DFT results

According to HSE, a Hf–vacancy defect pair (Hf_Al–V_N) in wurtzite AlN (charge -1, spin 1/2, about C1 symmetry, nucleus: Al with 3 N at 1.92 to 1.95 Å, 2.76 Å from the atom with the most spin) has a quadrupole coupling constant CQ(²⁷Al) of -8.69 MHz, an asymmetry parameter of the electric-field-gradient (EFG) tensor of 0.46, a site spin magnetisation (Voronoi-cell integration) of 0.051 electrons, a net s-electron spin within the atom's projector augmented-wave sphere of -0.005 electrons and a d-orbital spin population in the atom's PAW sphere of 0.007 electrons.

According to DD-PBE0 on HSE06 geometries, Hf on Al's site next to Mg on Al's site in alpha-Al2O3 (space group R-3c) (charge +1, spin 1/2, about C1 symmetry, nucleus: Al with 6 O at 1.81 to 2.00 Å, 1.84 Å from the atom with the most spin) has a quadrupole coupling constant CQ(²⁷Al) of -3.34 MHz and a site spin magnetisation (Voronoi-cell integration) of -0.010 electrons.